Computed values

HSE predicts that MgGeF₆ (magnesium hexafluorogermanate) (Fm3̄m) has a calculated band gap of 8.35 eV.
r²SCAN predicts that ordered In₀.₆Ga₀.₂Al₀.₂N (Cm) has a crystal density of 6.272 g/cc, an average nearest-neighbor distance ⟨dNN⟩ of 1.992 Å, an a-axis length of 17.51 Å, a b of 3.351 Å, a c-axis lattice parameter of 4.797 Å and a β (conventional cell) of 105.9 deg.